DFT results

PBEsol predicts that the neutral point defect V<sub>Si</sub> (next to 6 Si, 4 Ti and 2 Zr) in ZrTi<sub>3</sub>Si<sub>8</sub> in Amm2 (36 atoms per supercell) has a density of states within about 0.4 eV of the Fermi energy of 0.307 states/eV per atom.